The Al_As^{0} defect (site 1 of 3) in monoclinic Ga2Al4As3Sb3 [Pm] (relative to the pure elements, supercell of 24 atoms) was studied in LDA (remark: doubtful: it includes the strain energy of another functional's geometry), where its ΔEf equals 2.12 eV.

Within GW (G₀W₀@HSE06), the Sr_Ca defect in davemaoite (CaSiO3) [Pm-3m] (with 7.14% strontium) is found to have a calculated widest gap in the density of states around EF of 6.926 eV and a calculated ε(lowest unoccupied) − ε(highest occupied) of 6.926 eV.

monoclinic Pd2Au8Ag [C2/m] was studied in PET-OMat-S (machine-learned potential), where its average volume per atom equals 17.4 Å3/atom.

The Ca_In defect in cubic In2Ge2O7 (1 of 8 replaced) was studied in PBEsol, where its substitution energy E_sub equals -1.99 eV.

Mn substituting for Rh in RhTeBr [P3m1] (1 in 9) was studied in LDA, where its net spin magnetic moment per cell equals 3.959 μ_B and its largest on-site spin moment equals 3.678 μ_B.

a (010)-oriented orthorhombic ordered Sc0.4In0.4Ga0.2N surface [Immm] (film 9.1 angstroms in thickness) was studied in LDA (remark: doubtful: it includes the strain energy of another functional's geometry), where its surface formation energy equals 1.17 J/m².

monoclinic Y2Hf2N3 [C2/m] was studied in HSE06, where its average DOS within approximately ±0.4 eV of the Fermi level equals 0.273 states/eV per atom.

The Li_Co defect in A15 V3Co (1 of 8 replaced) was studied in r2SCAN, where its length of lattice vector a equals 4.626 Å, its ⟨dNN⟩ (dopant site, 12-fold coordination) equals 2.624 Å and its relative change in mean atomic volume equals 0.668 %.

A neutral Fr interstitial in FrNiBr3 [P63/mmc] (30-atom cell) was studied in HSE03, where its calculated widest gap in the density of states around EF equals 2.170 eV, its calculated ε(lowest unoccupied) − ε(highest occupied) equals 0.000 eV, its net spin magnetic moment per cell equals 11 μ_B and its largest on-site spin moment equals 1.640 μ_B.

The Fe_Mg defect in orthorhombic MgAl2O4 [Cmcm] (1 of 6 replaced) was studied in RS-DDH, where its calculated ε(lowest unoccupied) − ε(highest occupied) equals 5.712 eV, its net spin magnetic moment per cell equals 4 μ_B and its largest on-site spin moment equals 3.682 μ_B.

Within vdW-DF3-opt1, monoclinic CaPt4Au8 [C2/m] is found to have an average DOS within approximately ±0.4 eV of the Fermi level of 0.468 states/eV per atom.

Within HSE06, a (010)-oriented monoclinic LiSbS surface [P21/m] (film 19.6 angstroms in thickness) is found to have a calculated band gap Eg of 0.00 eV.